{"compound": "Cr0.75V0.25B", "space_group": "Cmcm", "system": "random alloy", "method": "DFT (r2SCAN)", "mean nearest neighbour distances (Cr–B) [Å]": 2.19, "mean nearest neighbour distances (V–B) [Å]": 2.21}
{"compound": "Nb3Te0.75Sb0.25", "space_group": "No. 223", "system": "random solid solution", "method": "DFT (r2SCAN)", "mean nearest neighbour distances (Nb–Te) [Å]": 2.95, "mean nearest neighbour distances (Nb–Sb) [Å]": 2.95}
{"compound": "Ba3Bi0.75Sb0.25N", "space_group": "No. 194", "system": "random solid solution", "method": "r²SCAN+rVV10", "mean nearest neighbour distances (Ba–Bi) [Å]": 3.92, "mean nearest neighbour distances (Ba–Sb) [Å]": 3.91}
{"compound": "MgAl1.5Rh0.5O4", "space_group": "Fd-3m", "system": "random alloy", "method": "DFT (r2SCAN)", "mean nearest neighbour distances (Al–O) [Å]": 1.92, "mean nearest neighbour distances (Rh–O) [Å]": 2.04}
{"compound": "Ta0.25Nb0.75", "space_group": "Im-3m", "system": "random alloy", "method": "DFT (r2SCAN)", "mean nearest neighbour distances (Ta–Ta) [Å]": 2.88, "mean nearest neighbour distances (Ta–Nb) [Å]": 2.87, "mean nearest neighbour distances (Nb–Nb) [Å]": 2.86}
{"compound": "LaVxFe1−xO3 (x = 0.75)", "space_group": "No. 14", "system": "random solid solution", "method": "r²SCAN+U", "mean nearest neighbour distances (V–O) [Å]": 2.01, "mean nearest neighbour distances (Fe–O) [Å]": 2.02}
{"compound": "Nb3Te0.25Au0.75", "space_group": "No. 223", "system": "random solid solution", "method": "DFT (r2SCAN)", "mean nearest neighbour distances (Nb–Te) [Å]": 2.93, "mean nearest neighbour distances (Nb–Au) [Å]": 2.93}
{"compound": "La3Ta0.7Sb0.3O7", "space_group": "No. 63", "system": "random solid solution", "method": "DFT (r2SCAN)", "mean nearest neighbour distances (Ta–O) [Å]": 2.00, "mean nearest neighbour distances (Sb–O) [Å]": 2.00}
{"compound": "ScxMg1−xS (x = 0.233)", "space_group": "No. 225", "system": "random solid solution", "method": "DFT (r2SCAN)", "mean nearest neighbour distances (Sc–S) [Å]": 2.64, "mean nearest neighbour distances (Mg–S) [Å]": 2.60}
{"compound": "MoSe1.879Te0.121", "space_group": "R3m", "system": "random alloy", "method": "r²SCAN+rVV10", "mean nearest neighbour distances (Mo–Se) [Å]": 2.53, "mean nearest neighbour distances (Mo–Te) [Å]": 2.70}
{"compound": "Zr2Se0.5S0.5", "space_group": "Pnnm", "system": "random alloy", "method": "DFT (r2SCAN)", "mean nearest neighbour distances (Zr–Se) [Å]": 2.77, "mean nearest neighbour distances (Zr–S) [Å]": 2.72}
{"compound": "Cu2ZnSn0.625Ge0.375S4", "space_group": "No. 31", "system": "random solid solution", "method": "DFT (r2SCAN)", "mean nearest neighbour distances (Sn–S) [Å]": 2.43, "mean nearest neighbour distances (Ge–S) [Å]": 2.27}